a shorted capacitor of tetragonal (P4mm) PbTiO3 (001) between Ru-ended RuAl(001) electrodes, 16 cation planes thick, ending in TiO2 below and PbO above, CsCl-type RuAl strained to fit the film, abrupt single-domain model, polarized away from the top interface; r2SCAN+rVV10 (remark: not checked against measurements; the electrode is strained by up to 8.0%; carriers spilled into the film in r2SCAN+rVV10, so barriers and fields reflect a pinned band edge, not the interface); OOP polarization at E = 0 for the atomic configuration at the center of the film 83.1 μC cm⁻²; electric flux density D at mid-thickness of the film 82.0 μC cm⁻²